{"formula": "CaCoGe", "sg": "C2/m", "case": "at 6 GPa", "xc": "DFT (PBEsol)", "DOS within ~0.2 eV of EF [states/eV per atom]": 0.646, "arithmetic mean of the Voigt and Reuss shear moduli [GPa]": 39.87, "VRH-averaged elastic modulus E [GPa]": 102.7, "enthalpy difference with respect to the P4/nmm structure [meV per atom]": 121.6, "Poisson's ratio (Voigt–Reuss–Hill average)": 0.288, "longitudinal acoustic velocity (polycrystalline average) [km s⁻¹]": 4.958}
{"formula": "SrZnSn2", "sg": "Cmcm", "xc": "r2SCAN meta-GGA", "ρ [g cm⁻³]": 5.911, "average nearest-neighbor distance ⟨dNN⟩ [Å]": 2.891, "length of lattice vector a [Å]": 4.816, "length of lattice vector b [Å]": 19.22, "c-axis lattice parameter [Å]": 4.741, "average Zn-site bond length (5 nearest neighbors) [Å]": 2.747}
{"formula": "LiNbO3-type zinc metastannate", "sg": "R3c", "case": "biaxial ε∥ = +1.5%, (11-20) plane", "xc": "PET-OMat-S (machine-learned potential)", "cell volume per atom [A^3/atom]": 12.0}
{"formula": "trirutile zinc tantalate", "xc": "DFT (PBEsol)", "stiffness matrix element C13 [GPa]": 152.0, "stiffness matrix element C33 [GPa]": 380.3, "stiffness matrix element C44 [GPa]": 78.82, "median energy of optical transitions [eV]": 6.255, "Poisson's ratio (Voigt–Reuss–Hill average)": 0.315, "longitudinal acoustic velocity (polycrystalline average) [km s⁻¹]": 6.108}
{"formula": "PbZnTe2", "sg": "R3m", "case": "biaxial ε∥ = -1%, (0001) plane", "xc": "HSE06+D3", "lowest zone-center optical phonon frequency (negative if imaginary) [cm⁻¹]": 19.17}
{"formula": "Ba4Ta2O9", "sg": "P63/m", "case": "uniaxial [1-100] strain of +2.4%", "xc": "DFT (PBEsol)", "remark": "without LO-TO splitting", "highest Γ-point phonon frequency [cm⁻¹]": 783}
{"formula": "BaLi4Sb2", "sg": "R-3m", "xc": "r2SCAN meta-GGA", "lowest photon energy hν with α ≥ 10 μm⁻¹ [eV]": 1.894, "reflectance (589 nm) [%]": 37.05, "refractive index at 589 nm": 3.791, "extinction coefficient κ (λ = 589 nm)": 1.064, "refractive index at 193 nm": 0.957, "extinction coefficient κ (λ = 193 nm)": 1.891}
{"formula": "In5Ga2ScN8", "sg": "P3m1", "xc": "MACE-MPA-0 (machine-learned potential)", "remark": "without LO-TO splitting", "highest Γ-point phonon frequency [cm⁻¹]": 621}
{"formula": "AuZn5", "sg": "Cmmm", "xc": "r2SCAN meta-GGA", "length of lattice vector a [Å]": 3.864, "length of lattice vector b [Å]": 11.83, "c-axis lattice parameter [Å]": 3.841, "ρ [g cm⁻³]": 9.906, "average nearest-neighbor distance ⟨dNN⟩ [Å]": 2.694, "closest interatomic contact involving gold [Å]": 2.724}
{"formula": "Ba2CdN2", "sg": "I4/mmm", "case": "under uniaxial strain of +1% in the [110] direction, other dimensions fixed", "xc": "MACE-MPA-0 (machine-learned potential)", "strain energy per atom [meV per atom]": 0.456, "uniaxial tensile stress (negative in compression) [GPa]": 0.589}
{"formula": "CrPt2", "sg": "I4/mmm", "xc": "DFT (PBEsol)", "DOS within ~0.4 eV of EF [states/eV per atom]": 0.723, "maximum atom-resolved spin moment [Bohr magnetons]": 2.057, "mL (most magnetic element) [Bohr magnetons]": 0.030}
{"formula": "Bi2Sb2SeTe5", "sg": "Cm", "xc": "r2SCAN meta-GGA", "hole effective mass (harmonic mean over directions) [m₀]": 0.169}